Compound, Symmetry, Functional, Result
C20H13BrO2S, P-1, r²SCAN+rVV10, average partial charge on carbon by Bader partitioning 0.01 e; average partial charge on hydrogen by Bader partitioning 0.07 e; average partial charge on oxygen by Bader partitioning -1.24 e; average partial charge on sulfur by Bader partitioning 1.40 e; average partial charge on bromine by Bader partitioning -0.09 e
Na4HgBr4, I4/m, r²SCAN+rVV10, average partial charge on sodium by Bader partitioning 0.87 e; average partial charge on mercury by Bader partitioning -0.03 e; average partial charge on bromine by Bader partitioning -0.86 e
Cs3Al2F9, P63/mmc, r²SCAN, average partial charge on cesium by Bader partitioning 0.94 e; average partial charge on aluminum by Bader partitioning 2.63 e; average partial charge on fluorine by Bader partitioning -0.90 e
TiRh3Al2, P4/mmm, r²SCAN, average partial charge on titanium by Bader partitioning 1.52 e; average partial charge on rhodium by Bader partitioning -1.81 e; average partial charge on aluminum by Bader partitioning 1.95 e
KN5 (potassium pentazolate), Pnma, r²SCAN, average partial charge on potassium by Bader partitioning 0.89 e; average partial charge on nitrogen by Bader partitioning -0.18 e
AuGeS, Amm2, r²SCAN, average partial charge on gold by Bader partitioning -0.18 e; average partial charge on germanium by Bader partitioning 0.90 e; average partial charge on sulfur by Bader partitioning -0.71 e
C5H12N2O, P21/c, r²SCAN+rVV10, average partial charge on carbon by Bader partitioning 0.49 e; average partial charge on hydrogen by Bader partitioning 0.12 e; average partial charge on oxygen by Bader partitioning -1.31 e; average partial charge on nitrogen by Bader partitioning -1.32 e
Ca8Al2Si, Immm, r²SCAN, average partial charge on calcium by Bader partitioning 1.17 e; average partial charge on aluminum by Bader partitioning -3.15 e; average partial charge on silicon by Bader partitioning -3.05 e
Cr2P (dichromium phosphide), P-62m, r²SCAN, average partial charge on chromium by Bader partitioning 0.75 e; average partial charge on phosphorus by Bader partitioning -1.50 e
Mg8CoSn2, C2/m, r²SCAN, average partial charge on magnesium by Bader partitioning 1.39 e; average partial charge on cobalt by Bader partitioning -5.09 e; average partial charge on tin by Bader partitioning -3.00 e
RbAgThS3, Cmcm, r²SCAN+rVV10, average partial charge on rubidium by Bader partitioning 0.83 e; average partial charge on silver by Bader partitioning 0.25 e; average partial charge on thorium by Bader partitioning 2.34 e; average partial charge on sulfur by Bader partitioning -1.14 e
Zr4GaPN2, P-6m2, r²SCAN, average partial charge on zirconium by Bader partitioning 1.67 e; average partial charge on gallium by Bader partitioning -1.16 e; average partial charge on phosphorus by Bader partitioning -1.61 e; average partial charge on nitrogen by Bader partitioning -1.97 e